Calculated properties

With DD-PBE0 on r²SCAN+rVV10 geometries, we obtain for TiO2:Zn,Ta (rutile, 4 Zn_Ti + 8 Ta_Ti in 12 f.u.) (lowest arrangement found, stress-free, space group P42/mnm) (remark: not checked against measurements) a theoretical band gap Eg of 4.6 eV.

Calculations on polar Pca2₁ HfO2 with cation-site fractions of 6.25% Sc and 3.12% Mo (stress-free, one quasi-random Hf29Sc2MoO64 cell, lowest unconstrained path found for polarization reversal in 32 formula units) with HSE06 on r²SCAN+rVV10 geometries yield a theoretical band gap Eg (at the transition state) of 3.1 eV.